Compound; Case; Method; Remark; Adsorption energy for molecular (undissociated) adsorption, negative if favorable [eV]
a-HfO2 with a surface OH coverage of 6.7 per nm²; "(cyclopentadienyl)tris(dimethylamido)hafnium adsorbed on a full inhibitor layer of benzotriazole (bound by benzotriazole + OH* → C6H4N3* + H2O; 4.2 per nm²), less one molecule per cell,, 1.19 nm² cell"; r2SCAN+rVV10; "not checked against measurements; one patch of a glass that a learned potential made"; -0.82
pristine (100) surface of TiN; "MoCl5 adsorbed on a full inhibitor layer of 1,3-diisopropylimidazol-2-ylidene (bound by IiPr → C9H15N2* + ½ H2; 1.7 per nm²), 1.78 nm² cell"; optB88-vdW//r2SCAN+rVV10; "not checked against measurements; its electronic state is in doubt"; -3.75